Simulation summary

monoclinic Ti5MgN6 (#12) by DFT (r2SCAN) => unscreened plasma energy of free electrons 5.18 eV, least unscreened plasma energy over polarisations 4.20 eV, lowest plasmon 12.01 eV, plasmonic quality −ε1/ε2 at 633 nm 1.8, sunlight absorbed by an opaque piece 38 %, daylight through a 10 nm film 75 %
orthorhombic Zn3Ni8La3 (#71) by DFT (r2SCAN) => unscreened plasma energy of free electrons 2.83 eV, least unscreened plasma energy over polarisations 2.22 eV, lowest plasmon 11.99 eV, plasmonic quality −ε1/ε2 at 633 nm 0.04, sunlight absorbed by an opaque piece 41 %, daylight through a 10 nm film 22 %
tetragonal CuBaS2 (#129) by DFT (r2SCAN) => unscreened plasma energy of free electrons 3.36 eV, least unscreened plasma energy over polarisations 1.37 eV, lowest plasmon 12.69 eV, sunlight absorbed by an opaque piece 70 %, daylight through a 10 nm film 87 %, width of hyperbolic range 0.14 eV
cubic In2LaCa (#225) by DFT (r2SCAN) => unscreened plasma energy of free electrons 4.69 eV, lowest plasmon 10.21 eV, plasmonic quality −ε1/ε2 at 633 nm 0.12, sunlight absorbed by an opaque piece 39 %, daylight through a 10 nm film 19 %, mean interband ε2 from 800 to 2500 nm 20
tetragonal Pt3ScY2Si4 (#115) by DFT (r2SCAN) => unscreened plasma energy of free electrons 3.78 eV, least unscreened plasma energy over polarisations 1.99 eV, lowest plasmon 17.40 eV, sunlight absorbed by an opaque piece 47 %, daylight through a 10 nm film 31 %, width of hyperbolic range 0.00 eV
orthorhombic Ir4Zr3Sc (#47) by DFT (r2SCAN) => unscreened plasma energy of free electrons 5.61 eV, least unscreened plasma energy over polarisations 4.49 eV, lowest plasmon 14.01 eV, sunlight absorbed by an opaque piece 41 %, daylight through a 10 nm film 23 %, width of hyperbolic range 0.00 eV
NbW2Mo (Immm) by DFT (r2SCAN) => unscreened plasma energy of free electrons 7.24 eV, least unscreened plasma energy over polarisations 7.16 eV, lowest plasmon 10.70 eV, plasmonic quality −ε1/ε2 at 633 nm 0.07, sunlight absorbed by an opaque piece 36 %, daylight through a 10 nm film 18 %
orthorhombic Ga6IrRh5 (#71) by DFT (r2SCAN) => unscreened plasma energy of free electrons 4.88 eV, lowest plasmon 19.51 eV, sunlight absorbed by an opaque piece 47 %, daylight through a 10 nm film 27 %, width of hyperbolic range 0.00 eV, mean interband ε2 from 800 to 2500 nm 19
orthorhombic Ga2NbTa (#26) by DFT (r2SCAN) => unscreened plasma energy of free electrons 2.78 eV, least unscreened plasma energy over polarisations 2.37 eV, lowest plasmon 18.27 eV, sunlight absorbed by an opaque piece 46 %, daylight through a 10 nm film 24 %, width of hyperbolic range 0.00 eV
monoclinic InAu4 (#14) by DFT (r2SCAN) => unscreened plasma energy of free electrons 5.85 eV, least unscreened plasma energy over polarisations 5.09 eV, plasmonic quality −ε1/ε2 at 633 nm 0.86, sunlight absorbed by an opaque piece 28 %, daylight through a 10 nm film 28 %, width of hyperbolic range 0.00 eV
Y2MgIr5B2 (P4/mbm) by DFT (r2SCAN) => unscreened plasma energy of free electrons 3.53 eV, least unscreened plasma energy over polarisations 3.31 eV, lowest plasmon 13.83 eV, sunlight absorbed by an opaque piece 48 %, daylight through a 10 nm film 20 %, width of hyperbolic range 0.00 eV
orthorhombic AlTi2B2 (#65) by DFT (r2SCAN) => unscreened plasma energy of free electrons 3.46 eV, least unscreened plasma energy over polarisations 2.73 eV, lowest plasmon 20.40 eV, sunlight absorbed by an opaque piece 48 %, daylight through a 10 nm film 27 %, width of hyperbolic range 0.00 eV